First-principles data

1. Na₂OsO₄ [P-62m], -3.6% isotropic strain within the (0001) plane: MACE-MPA-0 (machine-learned potential) volume 11.8 Å³ per atom
2. BaSrHfTiO6 [Pmm2], -3% biaxial strain in the (001) plane: PET-MAD-S 1.6 (machine-learned potential) volume 13.0 Å³ per atom